Calculated properties

Compound; Symmetry; Functional; Remark; Formation energy [eV per atom]
B2NP; P3m1, #156; DFT-PBE; doubtful: it includes the strain energy of another functional's geometry; -0.22